First-principles data

Sc4C2As (Cmcm) was studied in r2SCAN, where its formation energy equals -0.94 eV atom⁻¹.

Within r2SCAN, cubic HfRu3B (Pm-3m, no. 221) is found to have a formation energy of -0.52 eV atom⁻¹.

Within r²SCAN+U, tetragonal SrCrF4 (I4/mcm, no. 140) is found to have a formation energy of -3.50 eV atom⁻¹.

Within r2SCAN, tetragonal KMgSb (P4/nmm, no. 129) is found to have a formation energy of -0.75 eV atom⁻¹.

Within r2SCAN, orthorhombic RuCuGa2 (Cmme, no. 67) is found to have a formation energy of -0.28 eV atom⁻¹.

Within r²SCAN+rVV10, trigonal Ag18Bi5WSe18 (P3, no. 143) is found to have a formation energy of -0.14 eV atom⁻¹.

trigonal Ca2Au6Sb (P-3, no. 147) was studied in r2SCAN, where its formation energy equals -0.57 eV atom⁻¹.

Within r²SCAN+U, monoclinic CuMn6(P3O10)(P2O7)2 (P2_1/m, no. 11) is found to have a formation energy of -2.37 eV atom⁻¹.

tetragonal MnIr4 (I4/m, no. 87) was studied in r2SCAN, where its formation energy equals -0.19 eV atom⁻¹.

Within B3LYP, rhombohedral Cu8Al7NbO16 (R-3m, no. 166) is found to have a formation energy of -2.25 eV atom⁻¹.

Within r²SCAN+rVV10, LaBi3O4Br4 (C2/m) is found to have a formation energy of -1.81 eV atom⁻¹.

monoclinic Hf3C2O (C2/m, no. 12) was studied in r2SCAN, where its formation energy equals -1.67 eV atom⁻¹.